Q: What does MACE-MPA-0+D3(BJ) (machine-learned potential) give for ZnScGaO4 [Imma]?
A: The bulk modulus K is 174 GPa.

Task: estimate the GGA-PBE result for Co3Ru [Pm-3m].
Answer: bulk modulus K 210 GPa

Q: What does GGA-PBE give for zircon-type ScAsO4 [I41/amd]?
A: The bulk modulus K is 141 GPa.

Task: estimate the SevenNet-0 (machine-learned potential) result for Zn3Ga2GeO8 [No. 8].
Answer: bulk modulus K 159 GPa

Q: What does DFT-LDA give for PbSn4Se5 [No. 139]?
A: The bulk modulus K is 60 GPa.

Q: What does MACE-MPA-0 (machine-learned potential) give for Si3GeAs4O2 [No. 1]?
A: The bulk modulus K is 32 GPa.

Q: What does MACE-MPA-0 (machine-learned potential) give for In12P6BiSb4As [No. 8]?
A: The bulk modulus K is 48 GPa.

Task: estimate the GGA-PBEsol result for PtNiSi [No. 119].
Answer: bulk modulus K 209 GPa

Task: estimate the GGA-PBEsol result for ordered Sr0.5Ca0.5F2 [No. 123].
Answer: bulk modulus K 79 GPa

Q: What does GGA-PBEsol give for Si3GeSn2 [I-4m2]?
A: The bulk modulus K is 67 GPa.

Q: What does GGA-PBE give for ordered In0.2Al0.8Sb [No. 44]?
A: The bulk modulus K is 47 GPa.

Q: What does GGA-PBE give for AlGa2B3N3P3 [No. 157]?
A: The bulk modulus K is 158 GPa.

Q: What does DFT-LDA give for LaSiGeNbO8 [No. 119]?
A: The bulk modulus K is 200 GPa.

Task: estimate the r²SCAN result for Ca3MgSe4 [No. 221].
Answer: bulk modulus K 54 GPa

Q: What does SevenNet-l3i5+D3(BJ) (machine-learned potential) give for In6Te5S [Cm]?
A: The bulk modulus K is 25 GPa.

Q: What does Stillinger-Weber (force field) give for Zn6Se2STe3 [No. 157]?
A: The bulk modulus K is 84 GPa.

Task: estimate the GFN1-xTB (tight binding) result for ordered Si0.5Sn0.375Ge0.125 [No. 42].
Answer: bulk modulus K 74 GPa

Task: estimate the PBE+D3(BJ) result for SbNbN2Cl2 [R3m].
Answer: bulk modulus K 45 GPa

Task: estimate the MACE-MPA-0 (machine-learned potential) result for SnSi2S6 [No. 5].
Answer: bulk modulus K 25 GPa

Task: estimate the PET-OMat-S (machine-learned potential) result for TiNbRu4Al2 [No. 166].
Answer: bulk modulus K 213 GPa

Task: estimate the GGA-PBE result for VWN2 [No. 44].
Answer: bulk modulus K 356 GPa

Task: estimate the PET-OMAD-S (machine-learned potential) result for GaAl2In2Sb5 [Cm].
Answer: bulk modulus K 45 GPa

Task: estimate the PET-OMat-S (machine-learned potential) result for TiCoNiSi6 [No. 107].
Answer: bulk modulus K 138 GPa

Q: What does PET-MAD-S 1.6 (machine-learned potential) give for ZrWN2 [No. 174]?
A: The bulk modulus K is 282 GPa.